With hybrid DFT (HSE06), we obtain for AlGaSiO5 (Cmc21) (remark: doubtful: it includes the strain energy of another functional's geometry) a mixing enthalpy with respect to Cmcm Al2SiO5 and Cmcm Ga2SiO5 of 4.510 meV atom⁻¹.